PbSn4SeTe4 (I4mm), (100) surface, 6.8 Å film by PBE -> ionization energy 4.39 eV
ordered Mg0.5Zn0.5Cl2 (C2/m), 2D form, 2-layer by PBE+D3(BJ) -> ionization energy 7.87 eV